diffusion of the pair of substitutional Cu and a vacancy on Ti sites along the Σ5 (210)[001] symmetric tilt grain boundary in rock-salt TiN; r²SCAN (remark: not checked against measurements); segregation energy from the same defect in bulk TiN (negative if bound) -1.19 eV